Task: estimate the r²SCAN+rVV10 result for the reaction O(surface) + F2(g) → 2 F(surface) + 1/2 O2(g) on initially clean a-HfO2 after O → 2 F exchange at 0.8 O sites per nm² (1.20 nm² supercell) (remark: not checked against measurements; one patch of a glass that a learned potential made).
Answer: mean reaction energy between zero coverage and this coverage -6.23 eV

Task: estimate the RPBE//r²SCAN+rVV10 result for the reaction I(g) → I(surface) on I-adsorbed Al(110) (θ = 1.1 I/nm², initially adsorbate-free surface) (0.90 nm² supercell) (remark: r2SCAN+rVV10 missed its lab check).
Answer: mean reaction energy between zero coverage and this coverage -2.29 eV

Task: estimate the HSE06//r²SCAN+rVV10 result for the reaction 1/2 H2(g) → H(surface) on initially bare Si(111), with adatoms and rest atoms (2×2), after adsorbing 2.6 H per nm² (1.53 nm² cell) (remark: r2SCAN+rVV10 missed its lab check on metals; a rebuilt layer, which a real surface needn't reach).
Answer: mean reaction energy between zero coverage and this coverage -1.12 eV and coverage-averaged reaction energy, 1.3 nm⁻² → this coverage -1.25 eV

Task: estimate the RPA@PBEsol//r²SCAN+rVV10 result for the reaction N(surface) + 3 HCl(g) → 3 Cl(surface) + NH3(g) on (10-10)-oriented β-phase Si3N4 with 3 Cl in place of each of 2.3 N atoms per nm² of its originally bare surface (1.32 nm² supercell) (remark: not checked against measurements; a rebuilt layer, which a real surface needn't reach).
Answer: mean reaction energy between zero coverage and this coverage -4.66 eV

Q: What does r²SCAN+rVV10 give for the reaction 1/2 N2(g) → N(surface) on N-adsorbed Cu(110) (θ = 8.4 N/nm², initially adsorbate-free surface) (0.72 nm² supercell) (remark: this method missed its lab check; a rebuilt layer, which a real surface needn't reach)?
A: The mean reaction energy between zero coverage and this coverage is 0.39 eV and the coverage-averaged reaction energy, 5.6 nm⁻² → this coverage is 0.39 eV.